First-principles data

When the pre-reaction complex of the gas-phase reaction WCl5 + Si(NH2)4 → W(NH2)Cl4 + SiCl(NH2)3 (doublet; second reactant: a molecular model of an amino group; surface modeled: silicon nitride) is calculated with ωB97X-D3(BJ), the W-Cl distance (bond that the reaction breaks) is 2.34 Å, the W-Cl Mayer bond order (bond that the reaction breaks) is 1.02, the Si-N distance (bond that the reaction breaks) is 1.81 Å, the Si-N Mayer bond order (bond that the reaction breaks) is 0.86, the W-N distance (bond that the reaction forms) is 2.25 Å and the W-N Mayer bond order (bond that the reaction forms) is 0.52.

When a substitutional Sn impurity at the Ru site in B2 RuAl in Pm-3m is calculated with r²SCAN (remark: not checked against measurements), the isotropic principal value of the elastic dipole (positive if it expands the crystal) is 11.7 eV.

When an O atom (in ClMoO2; bonded to Mo, and to Cu of the surface; one of 2 alike) of the adsorbed product of the step MoO2Cl2 → MoO2Cl* + Cl* on adsorbate-free Cu(111) (coverage 1.14 per nm²) is calculated with r2SCAN on r2SCAN+rVV10 geometries (remark: the product may have lower forms), the Bader charge of O (ground state) is -0.88 e, the Bader charge of O (with the core hole, counting its charge) is -0.65 e and the adsorbate's gain of Bader electrons with the core hole (which overstates the charge transfer) is 0.89.

We ran r2SCAN ΔSCF on r2SCAN+rVV10 geometries on a surface Hf atom (bonded to 6 O, and to N of the adsorbate; 1.2 Å below the adsorbate-free surface's top heavy atom) beside reacted SiMe2(NMe2)2 (split into C4H12NSi (on Hf and O) and C2H6N (on Hf)) on bare monoclinic HfO2(-111) (coverage 0.76 per nm²) (remark: its lab check passed, but had no case like this; other products may be lower; less sure for a transition metal in a compound) and found that its core-level Hf 4f7/2 binding-energy shift (relative to the substrate's own line) is -0.54 eV, its initial-state part of the Hf 4f7/2 shift (relative to the substrate's own line) is -0.53 eV and its final-state (screening) part of the Hf 4f7/2 shift (relative to the substrate's own line) is -0.01 eV.

We ran r2SCAN+rVV10 on Mg-Ti codoped zincblende GaN with 12.5% and 12.5% of the cations replaced, respectively (stress-free, one quasi-random Ga36Mg6Ti6N48 cell) (remark: not checked against measurements) and found that its lattice constant a is 4.526 Å.

When a Zn atom (bonded to 4 O; 3.53 Å from the defect) at interstitial H (charge +1; as a hydroxyl; nearest metals Zn at 2.5 Å, Zn at 2.5 Å, In at 2.6 Å, Zn at 2.7 Å and In at 2.7 Å) in In-Ga-Zn oxide (amorphous, 1:1:4 metal atomic ratio) is calculated with LAK on r2SCAN geometries (remark: such values missed their lab check; a learned potential made the glass; includes a lasting rearrangement of the glass), the quadrupole coupling C_Q of ⁶⁷Zn is 19.6 MHz.

We ran HSE06 (partly with r2SCAN force constants) + T-matrix and Boltzmann transport on a substitutional Cl impurity at the O site in cubic In2O3 (charge +1, no free-carrier scattering, 1e20 defects/cm³) (remark: the same calculation in r2SCAN missed its lab check on dopants that give free carriers; the defect's scattering is probably a little low) and found that its reduction of the lattice thermal conductivity at 300 K is 9.4 % and its added thermal resistivity at 300 K is 8.1 m K/kW.

We ran r²SCAN on an O atom (bonded to 1 In and 3 Zn; to 1 In and 2 Zn without the defect; 2.52 Å from the defect) at interstitial H (charge -1; as H on metal; nearest metals Zn at 1.7 Å, Zn at 1.7 Å, Zn at 2.6 Å, In at 3.0 Å and Zn at 3.1 Å) in amorphous In-Zn oxide (In:Zn = 1:3) (remark: not checked against measurements; a learned potential made the glass; usually not the lowest form at this charge; includes a lasting rearrangement of the glass; without the cell's charged background, about 0.2 eV higher per unit of positive charge; with the core hole its sign may differ) and found that its initial-state O 1s binding-energy shift (relative to its element's mean in the defect-free film) is 0.17 eV and its initial-state O 1s binding-energy shift (relative to the same atom without the defect) is 0.28 eV.